Formula; Space group; System; Method; Remark; Result
monoclinic HfO2; P21/c; Rh on Hf's site, net spin 0 μB at charge -1 and 1 μB at charge -2; DD-r2SCAN + one-dimensional multiphonon theory with HSE06 coupling; such values missed their lab check badly, and real capture can be far faster; direct multiphonon electron capture cross-section at 300 K, charge state -1 5.2e-19 cm²
InP (F-43m) with Mg on 3.7% of the In sites (7.3×10²⁰ cm⁻³); -; periodic array of neutral dopants, at the undoped r2SCAN+rVV10 lattice, no spin-orbit coupling; r²SCAN; the same calculation in HSE06 missed its lab check; "absorption-edge blueshift 0.395 eV; hole Drude effective mass 0.541 m_e; intraband plasma frequency 1.36 eV"
a-Al2O3 with a surface OH coverage of 7.2 per nm²; -; "MoOCl4 adsorbed on a full inhibitor layer of acetic acid (bound by AcOH + OH* → C2H3O2* + H2O; 5.4 per nm²), in-plane cell area 1.11 nm²"; rev-vdW-DF2//r2SCAN+rVV10; "not checked against measurements; one patch of a glass that a learned potential made; the reference layer relaxed to a lower form; the slab has a lower form"; adsorption energy for molecular (undissociated) adsorption, negative if favorable -0.70 eV
monoclinic (P21/c) ZrO2 with Al on 12.5% and Ti on 6.25% of cation sites and compensating vacancies on 3.12% of O sites; -; fully relaxed Zr26Al4Ti2O62 supercell, one special quasi-random structure; r²SCAN; not checked against measurements; "shortest edge length of the pseudo-cubic unit cell 5.116 angstrom; intermediate-length cell edge in the pseudocubic setting 5.141 angstrom; pseudocubic long-axis length 5.321 angstrom"
diamond cubic Si; Fd-3m; In on Si's site next to interstitial C, charge -1, atom: In with 5 Si at 2.54 to 3.06 Å, part of the defect; PBEsol ΔSCF on r2SCAN geometries; "such values missed their lab check, which had only other elements; one k-point can split like atoms by about 0.3 eV"; In 3d core-level shift with respect to In_Si in the -1 charge state 0.41 eV
HfCl4 adsorbed on GaAs(100)-(2×2), ending in As-S pairs; -; molecular adsorbate, areal density 0.78 nm⁻²; ωB97M-V//r2SCAN+rVV10; not checked against measurements; ΔE_ads (negative means binding) -1.06 eV
dried amorphous SiO2, with strained, exposed Si and 1.4 free OH per nm²; -; "C atom (in C9H17N2Zr; bonded to H, 2 C and Zr; one of 5 alike) of reacted ZrCp(NMe2)3 (split into C9H17N2Zr (on O) and C2H6N (on Si)), coverage 0.69 per nm²"; PBEsol ΔSCF on r2SCAN+rVV10 geometries; "not checked against measurements; one small patch, and a learned potential made the glass; the surface is metastable, as it has a lower form; other products may be lower"; core-level C 1s binding-energy shift (relative to C bonded to H, 2 C and Zr in gaseous ZrCp(NMe2)3) -0.01 eV
surface-bound SiBr3Cl on silicon-terminated TaSi2(10-12); -; -; detailed balance with unit sticking on optB88-vdW//rev-vdW-DF2; the same calculation in rev-vdW-DF2 missed its lab check on binding energies; "desorption rate constant at 200 °C, log10(k/s⁻¹) 10.9; desorption rate constant at 300 °C, log10(k/s⁻¹) 11.9; desorption rate constant at 400 °C, log10(k/s⁻¹) 12.5"
Pt3Bi2S2; I213; DFT-r2SCAN optimised crystal structure; LAK + Boltzmann transport with a constant mean free path; the same calculation in r2SCAN missed its lab check; low-field Hall coefficient R_0 at T = 295 K 1.35 ×10⁻¹⁰ m³/C
gaseous NF2Br⁺; -; doublet, cation of: bromodifluoroamine; ωB97X-D3(BJ); -; "mode 1 harmonic frequency (6 modes sorted low to high) 325 1/cm; mode 2 harmonic frequency (6 modes sorted low to high) 350 1/cm; mode 3 harmonic frequency (6 modes sorted low to high) 459 1/cm; mode 4 harmonic frequency (6 modes sorted low to high) 680 1/cm; mode 5 harmonic frequency (6 modes sorted low to high) 1186 1/cm; mode 6 harmonic frequency (6 modes sorted low to high) 1218 1/cm"
Cl-covered TiN(100) at a coverage of 16.8 Cl atoms/nm², starting from the clean surface; -; reaction HCl(g) → Cl(surface) + 1/2 H2(g), 0.71 nm² slab cell; r2SCAN+rVV10; "not checked against measurements; a rebuilt layer, which a real surface needn't reach; the slab may be too thin"; average reaction energy from zero to this coverage -0.81 eV
gas-phase dissociative electron attachment e⁻ + tBuCHO → (CH3)3CCO⁻ + H; -; parent molecule: 2,2-dimethylpropanal; PBE0-D3(BJ)//ωB97X-D3(BJ); not checked against measurements; thermochemical threshold at 0 K 3.33 eV
decomposition of adsorbed CH3CH2C(O)CCHCCHCH to adsorbed CH3CH2C(O)CCHC and adsorbed C2H2 on the Mo(110) surface; -; -; r2SCAN+rVV10//rev-vdW-DF2; "the same calculation in rev-vdW-DF2 missed its lab check; the barrier may be too low, as DFT didn't follow the whole path"; activation energy from the adsorbed reactant 0.61 eV
reaction cyclo[CH(Si)CHCHCHCH]* → (Cp)* + Si* on Si-terminated TiSi(210) (axes b < c < a); -; -; optB88-vdW//rev-vdW-DF2; "the same calculation in rev-vdW-DF2 missed its lab check; the saddle has no imaginary mode on a rigid slab; the saddle is mainly another motion than the bond's breaking"; activation energy from the adsorbed reactant 0.50 eV
gaseous CuBr⁺; -; doublet, cation of: copper monobromide; ωB97X-D3(BJ); -; "stockholder (Hirshfeld) charge on Cu 0.72 e; stockholder (Hirshfeld) charge on Br 0.28 e; Hirshfeld spin density on Cu 0.14; Hirshfeld spin density on Br 0.86"
h-boron nitride; P63/mmc; substitutional Nb on the B site (NbB); DD-RSH-CAM; -; "zero-phonon line (ZPL) for hole capture at q = 0 3.43 eV; structural relaxation energy after a defect of charge 0 captures a hole 0.50 eV; average phonon energy for hole capture in charge state 0 122 meV; S (Huang–Rhys, lower bound) for h⁺ capture at q = 0 4.1; classical barrier ΔE_b for non-radiative hole capture in the 0 charge state 4.27 eV; vertical emission energy for radiative hole capture by the 0 state 2.93 eV"
the gas-phase reaction TaH5 + H2O → TaH4(OH) + H2; -; -; ωB97M-V//PBE0-D3(BJ); "not checked against measurements; the reactants first form a complex; the barrier from the reactants' complex may be much higher"; "ΔH‡ (298 K), one step, relative to separated reactants -39.6 kJ/mol; G_TS − ΣG(separated reactants) at 298 K and 1 bar, one step 4 kJ/mol; G_TS − ΣG(separated reactants) at 500 K and 1 bar, one step 33 kJ/mol; G_TS − ΣG(separated reactants) at 700 K and 1 bar, one step 63 kJ/mol"
intermediate in the aqueous cleavage of the As-O bond of As(OH)2-OAs(OH)2 (a cluster model of the native oxide of a III-V compound of As) by acid hydrolysis with H3O⁺; -; "3 further explicit waters, etchant at 1 mol/L, associative path; at this point: adduct"; ωB97M-V/SMD//B3LYP-D4; -; "Wiberg index of the scissile As–O bond to the leaving group 0.32; IAO-derived charge of the arsenic center 1.41 e; partial charge on the leaving oxygen from intrinsic atomic orbital analysis -0.78 e"
tetragonal (P42/nmc) ZrO2 doped with 3.12 at.% C (cation basis); -; fully relaxed Zr31CO64 supercell, one special quasi-random structure; r2SCAN+rVV10; -; "effective coordination number of carbon 3.0; average bond distance of C to its bonded neighbors 1.296 angstrom; effective coordination number of zirconium 6.6; average bond distance of Zr to its bonded neighbors 2.148 angstrom; effective coordination number of oxygen 3.2; average bond distance of O to its bonded neighbors 2.109 angstrom"
amorphous InGaZnO4 with a low mass density of 4.75 g cm⁻³; -; "H atom (neighbours Zn at 1.57 Å (which has 3 O); nearest O at 2.65 and 2.70 Å) with the most spin in its sphere at interstitial H (charge 0; as H on metal; nearest metals Zn at 1.6 Å, Ga at 3.5 Å, Ga at 4.1 Å, Ga at 4.2 Å and In at 4.4 Å)"; LAK on r2SCAN geometries; "a learned potential made the glass; this form is never the stable one in HSE06"; "¹H a_iso 656 MHz; A_min(¹H) (hyperfine principal value of smallest magnitude) 653 MHz; ¹H HFCC (intermediate-magnitude principal component) 655 MHz; principal value of A(¹H) with the largest magnitude 659 MHz"
6-atom gold nucleus on the surface of monolayer WS2; -; best structure from the search, no reaction with the substrate; GGA-PBEsol; the same calculation in r2SCAN+rVV10 missed its lab check; "binding energy per atom relative to isolated adatoms (positive = bound) 1.60 eV; energy per metal atom referenced to the bulk phase of the metal 1.23 eV; cluster binding energy per atom with respect to atoms in vacuum (> 0 if bound) 2.51 eV; fragmentation energy into adsorbed clusters of 4 and 2 atoms 1.87 eV; fragmentation energy into adsorbed clusters of 3 and 3 atoms 2.85 eV"
(100) HfF4 surface; -; reaction Hf(NH3)* + NH3(g) → Hf(NH3)2* at a top Hf atom (originally bonded to 6 F), 1.52 nm² slab cell; ωB97M-V//r2SCAN+rVV10; not checked against measurements; ΔE_rxn for the ligand-uptake step -1.17 eV
gas-phase dissociative electron attachment e⁻ + InMe2(CF3) → InMe2⁻ + CF3; -; -; B2GP-PLYP-D3(BJ)//ωB97X-D3(BJ); not checked against measurements; thermochemical threshold at 0 K 1.51 eV
gaseous MoSF3⁻; -; triplet, anion of: trifluorosulfidomolybdenum; r2SCAN-D4//ωB97X-D3(BJ); the singlet is spin-contaminated, so the true gap is probably about twice this; singlet–triplet electronic energy gap (E_S − E_T) 0.33 eV